Computed values

We ran optB88-vdW//rev-vdW-DF2 on the decomposition of surface-bound CF₂ to surface-bound CF and F on Ru(0001) with 3.9 coadsorbed C atoms per nm² (supercell area of 1.02 nm²) (remark: the same calculation in rev-vdW-DF2 missed its lab check on clean surfaces' barriers; the search may have missed a lower arrangement of the layer) and found that its barrier height from the adsorbed reactant to the transition state is 0.21 eV, its reverse Ea relative to isolated adsorbed products is 0.81 eV and its ΔEa,app (covered − clean), with gas-phase reference states is 0.22 eV. We ran rev-vdW-DF2 on the reaction Mo(CH2CHCH2)Cp(CO)2* → MoCp(CO)2* + CH2CHCH2* on Mo(111) (remark: this method missed its lab check) and found that its barrier height from the adsorbed reactant to the transition state is 0.31 eV and its ETS − E(gas-phase reactant) is -3.59 eV.